DFT results

NaSrTa2O6 in Cmmm (+1% biaxial strain in the (001) plane) was studied in DFT-LDA, where its density of states within about 0.2 eV of the Fermi level equals 0.168 states/eV per atom, its energy relative to the unstrained cell equals 1.905 meV/atom and its mean in-plane stress, positive in tension equals 2.891 GPa.

CrW3C2N2 in Fmm2 (biaxial ε∥ = -1.2%, (001) plane) was studied in DFT (PBEsol), where its density of states within about 0.2 eV of the Fermi level equals 0.368 states/eV per atom, its energy relative to the unstrained cell equals 8.192 meV/atom and its mean in-plane stress, positive in tension equals -11.56 GPa.

In3BP3Sb in P3m1 was studied in DFT (PBE), where its density of states within about 0.2 eV of the Fermi level equals 0.221 states/eV per atom.

Within r2SCAN meta-GGA, Ta2AuPd in Pmmm is found to have a density of states within about 0.2 eV of the Fermi level of 0.569 states/eV per atom and a mean Fermi velocity of 5.809 10⁵ m/s.

Within DFT-LDA, ZrSi4CGe4 in R3m (pressurized to 3 GPa) is found to have a density of states within about 0.2 eV of the Fermi level of 0.540 states/eV per atom.

Within LDA (VWN), PbWSe4 in P2/m is found to have a density of states within about 0.2 eV of the Fermi level of 0.352 states/eV per atom.

Within DFT (PBE), bcc Pb is found to have a density of states within about 0.2 eV of the Fermi level of 0.606 states/eV per atom and a mean Fermi velocity of 12.72 10⁵ m/s.

NbTa in Pm-3m was studied in SCAN, where its density of states within about 0.2 eV of the Fermi level equals 1.371 states/eV per atom and its mean Fermi velocity equals 5.875 10⁵ m/s.

Within DFT-LDA, EuPd2As2 in P4/mmm (remark: doubtful) is found to have a density of states within about 0.2 eV of the Fermi level of 0.819 states/eV per atom and a spin polarisation near the Fermi level of 47.83 %.

La3Tl in Pm-3m ((001) in-plane biaxial strain of +2.4%, no out-of-plane cell relaxation) was studied in rev-vdW-DF2, where its density of states within about 0.2 eV of the Fermi level equals 1.367 states/eV per atom and its mean Fermi velocity equals 2.796 10⁵ m/s.

Within DFT (PBE), Mo (pressurized to 2 GPa) is found to have a density of states within about 0.2 eV of the Fermi level of 0.622 states/eV per atom and a mean Fermi velocity of 7.910 10⁵ m/s.

Within DFT-LDA, WAs in I41md is found to have a density of states within about 0.2 eV of the Fermi level of 0.650 states/eV per atom and a mean Fermi velocity of 3.974 10⁵ m/s.